second transition state in the aqueous oxidation of the Si-H bond of Si(OH)-H on an edge of a ten-atom cage cut from silicon and capped with H, as on a (100) face (a cluster model of silicon) by H2O2 with HF, 3 further explicit waters, etchant at 1 mol/L, its parts already together, multistep oxidation; at this point: H-O forms, Si-H breaks, O-O breaks and 2 H transfers by B3LYP-D4/C-PCM => length of the Si–H bond to the leaving group 1.582 angstrom, magnitude of the imaginary frequency ν‡ 622 cm-1